Calculated properties

* bixbyite indium oxide (No. 206), Cr dopant on an In site, charge +1, spin 1, on the In site with 6 O at a mean 2.19 Å, about C2 symmetry, nucleus: In with 6 O at 2.12 to 2.32 Å, 3.37 Å from the atom with the most spin, mean of 2 alike: PBEsol on HSE06 geometries (remark: the isotropic part lacks core polarization) Fermi contact hyperfine parameter a of ¹¹⁵In 41.6 MHz, b(¹¹⁵In) (A∥ = a + 2b) 1.17 MHz
* IGZO (No. 10), vacancy–W defect pair (V_Ga–W_In), Ga and Zn ordered in rows, charge +1, spin 1/2, on the In site with 6 O at a mean 2.19 Å, about C1 symmetry, nucleus: In with 6 O at 2.14 to 2.21 Å, 4.85 Å from the atom with the most spin: r2SCAN on HSE06 geometries (remark: not fully relaxed; the isotropic part lacks core polarization) Fermi contact hyperfine parameter a of ¹¹⁵In -2.51 MHz, b(¹¹⁵In) (A∥ = a + 2b) 0.13 MHz